Calculations on the (100) surface of monoclinic CuNiO2 [C2/m] (12.1 Å thick) with r2SCAN+rVV10 (remark: doubtful) yield an E_vac − E_CBM of 4.45 eV.
Calculations on cubic Cr23C6 [Fm-3m] with r2SCAN+rVV10 yield an enthalpy of formation of 0.08 eV/atom. Experimentally, Cr23C6 (Fm-3m) has a formation enthalpy of -328.4 kJ/mol (cubic, 298 K).
With DFT (PBEsol), we obtain for tetragonal americium oxychloride [P4/nmm] an enthalpy of formation of -2.76 eV/atom. Experimentally, AmOCl (P4/nmm) has a formation enthalpy of -949.8 kJ/mol (298 K).
Calculations on a neutral Ga vacancy in Hf5Ga2N3 [R-3m] (40-atom cell) with r2SCAN meta-GGA yield an average outward displacement of the defect's nearest neighbors of -0.023 Å and a greatest distance moved by any host atom of 0.071 Å.
With SOGGA, we obtain for the (11-20) surface of hexagonal Y2AuCuSi2 [P-6m2] (4.2 Å thick) an ionization potential of 4.04 eV.
Calculations on Si substituting for In (site 2 of 2) in rhombohedral ScIn2GaN4 [R3m] (1 of 8 replaced) with r2SCAN+rVV10 (remark: doubtful) yield an energy of substitution of 0.42 eV.
With r2SCAN meta-GGA, we obtain for a neutral Sc-site vacancy (site 5 of 6) in rhombohedral YSc6InN8 [R3m] (calculated in a cell of 48 atoms) an average outward displacement of the defect's nearest neighbors of 0.163 Å and a greatest distance moved by any host atom of 0.175 Å.
With r2SCAN meta-GGA, we obtain for a film with its surfaces parallel to the (10-10) planes of AuCu5 (t_film ≈ 12 Å, surface ∥ parent {11-20}_hex, Zn replacing the outermost Cu) a WF of 4.09 eV.